Crystal; Symmetry; Case; observed; Method; Remark; Theoretical band gap [eV]
cesium calcium hydride Cs2CaH4; I4/mmm; -; -; WC; -; 2.88
cesium palladium hydride Cs2PdH2; Pnnm; (001)-oriented surface, 16.3-Å-thick slab; -; DFT (PBEsol); -; 1.83
intermetallic CaPd2Sn; P6_3/mmc; (10-10)-oriented surface, 7.9-Å-thick slab; -; HSE12; -; 0.00
potassium cobalt chloride KCoCl3; -; (10-10) surface slab, film thickness ~12 Å, plane indexed on the ordered lattice, Cs replacing the outermost K atoms; -; HSE06 hybrid DFT; doubtful; 3.69
niobium tungsten molybdenum carbide NbWMo2C2; P2_1; (001)-oriented surface, 6.1-Å-thick slab; -; HSE06 hybrid DFT; -; 0.00
HfGeO4; P4/nbm; (100) surface, 7.6 Å film; -; r2SCAN+D3(BJ)-ATM; -; 4.18
ordered Cs0.5Rb0.5BrF; I4mm; -; -; r2SCAN+SOC; -; 2.74
TiTaMo4; Cmmm; (010) surface, 14.3 Å film; -; DFT (PBEsol); -; 0.00
strontium tantalum oxide SrTa2O6; C2/m; -; SrTa2O6 (orthorhombic, Pnma): band gap = 4.4 eV; LAK; -; 4.87
titanium tin oxide Ti2SnO6; P-31m; (10-11)-oriented surface, 12.4-Å-thick slab; -; HISS+SOC; -; 4.74
intermetallic FeCoPd2; I4/mmm; (100)-oriented surface, 3.7-Å-thick slab; -; HSE06 hybrid DFT; -; 0.00
matlockite-type YOCl; -; (100)-oriented surface, 5.8-Å-thick slab; -; optB88-vdW; -; 3.85
Ta4V4Fe3Co; P4/nbm; -; -; r2SCAN+rVV10; -; 0.00
VGa3; I4/mmm; (100) surface, 3.7 Å film; -; r2SCAN+SOC; -; 0.00
zirconium tantalum carbide ZrTa4C5; I4/mmm; -; -; HSE06 hybrid DFT; -; 0.00
nickel bismuth oxide NiBi2O6; P4_2/mnm; (001)-oriented surface, 9.8-Å-thick slab; -; HSE06 hybrid DFT; -; 0.00